Simulation summary

formula & symmetry & theory & result \\
\hline
Cu$_{3}$AsTe$_{4}$ & I-42m & r2SCAN, with independent particles & film extinction coefficient at 193 nm 2.06; film refractive index at 193 nm 1.58 \\
In$_{3}$Se$_{2}$S$_{2}$ & C2/m & r2SCAN+rVV10, with independent particles & film extinction coefficient at 193 nm 1.99; film refractive index at 193 nm 1.67; layer thickness d (OD = 3, λ = 193 nm) 54 nm \\
TmMn$_{6}$Sn$_{6}$ & P6/mmm & r2SCAN, with independent particles & film extinction coefficient at 193 nm 2.38; film refractive index at 193 nm 1.35 \\
AuSn$_{3}$Se$_{2}$ & P-3m1 & r2SCAN+rVV10, with independent particles & film extinction coefficient at 193 nm 1.77; film refractive index at 193 nm 1.02 \\
KAl$_{2}$Ge$_{2}$ & I4/mmm & r2SCAN, with independent particles & film extinction coefficient at 193 nm 2.33; film refractive index at 193 nm 0.47; layer thickness d (OD = 3, λ = 193 nm) 50 nm \\
MgFeP & P4/nmm & r2SCAN, with independent particles & film extinction coefficient at 193 nm 2.24; film refractive index at 193 nm 1.93; layer thickness d (OD = 3, λ = 193 nm) 47 nm \\
Ca$_{2}$IrO$_{3}$ & Immm & r2SCAN, with independent particles & film extinction coefficient at 193 nm 0.78; film refractive index at 193 nm 2.27; layer thickness d (OD = 3, λ = 193 nm) 133 nm \\
GaSnBi & I4mm & r2SCAN+rVV10, with independent particles & film extinction coefficient at 193 nm 2.09; film refractive index at 193 nm 0.31 \\
Sr$_{3}$NiOs$_{2}$O$_{9}$ & P-3m1 & r2SCAN with the gap of HSE06, with independent particles & film extinction coefficient at 193 nm 0.89; film refractive index at 193 nm 2.11 \\
bcc Sb & - & r2SCAN+rVV10, with independent particles & film extinction coefficient at 193 nm 2.28; film refractive index at 193 nm 0.52; layer thickness d (OD = 3, λ = 193 nm) 51 nm \\
CdBeSi$_{2}$N$_{4}$ & I-4 & r2SCAN with the gap of HSE06, with independent particles & film extinction coefficient at 193 nm 0.55; film refractive index at 193 nm 2.74 \\
Cr$_{2}$Ru & Fd-3m & r2SCAN, with independent particles & film extinction coefficient at 193 nm 2.84; film refractive index at 193 nm 0.76; layer thickness d (OD = 3, λ = 193 nm) 40 nm \\
pyrite-type NiAs2 & Pa-3 & r2SCAN, with independent particles & film extinction coefficient at 193 nm 1.97; film refractive index at 193 nm 1.17 \\
In$_{4}$SbS$_{8}$ & Cm & r2SCAN+rVV10, with independent particles & film extinction coefficient at 193 nm 1.64; film refractive index at 193 nm 2.03 \\
Al$_{4}$C$_{2}$SeS & I-4 & r2SCAN with the gap of HSE06, with independent particles & film extinction coefficient at 193 nm 2.39; film refractive index at 193 nm 2.92 \\
SrMg4Ni & Pmma & r2SCAN, with independent particles & film extinction coefficient at 193 nm 1.27; film refractive index at 193 nm 0.54 \\